At the HSE06 + SOC level, electrons as charge carriers in K₄SiO₄ (P2₁/c) shows a S at carrier concentration 1e+18 cm⁻³ and T = 600 K of -492 μV K⁻¹, a S at carrier concentration 1e+19 cm⁻³ and T = 600 K of -296 μV K⁻¹ and a S at carrier concentration 1e+20 cm⁻³ and T = 600 K of -124 μV K⁻¹.
According to DFT (r2SCAN), BiScS₃ (R3c) has a main Raman peak position of 281 1/cm, an area percentage of the strongest Raman peak of 27, an absolute Raman efficiency of the dominant peak of 3000 ×10⁻⁹ per cm per sr, a summed Raman efficiency ΣS_i (all peaks) of 11000 ×10⁻⁹ per cm per sr and an average electronic dielectric constant of 9.25.
At the r2SCAN+U level, Ba₂MnB₆O₁₂ (R3̄) shows a u_rms of O along c at 298 K of 0.145 Å and an rms vibrational amplitude of oxygen in a direction perpendicular to c at 298 K of 0.085 Å.
According to DFT (r2SCAN), CaBi₆O₄(PO₄)₄ (P1̄) (for T = 300 K) has a frequency below which phonons contribute 50% of κL of 33 1/cm and a frequency below which phonons contribute 90% of κL of 225 1/cm.
At the DFT (r2SCAN) level, L10 FePt (P4/mmm) (at 300 K) shows a median free path of the heat carriers of 16 nm, a median heat-carrier speed of 2.3 km s⁻¹ and a thermal-conductivity-weighted median phonon lifetime of 6.2 ps.
According to DFT (r2SCAN), Sc3GaO6 (R-3) has a one-dimensional rms displacement of Sc atoms at 298 K of 0.061 Å, a one-dimensional rms displacement of Ga atoms at 298 K of 0.060 Å and a one-dimensional rms displacement of O atoms at 298 K of 0.070 Å.
At the DFT (r2SCAN) level, LiSrBS₃ (Pnma) shows a ΔEf of -1.45 eV per atom.
At the r2SCAN+rVV10 level, Sr₄BiNTe (I4mm) (remark: without LO-TO splitting) shows a highest Γ-point phonon frequency of 317 1/cm.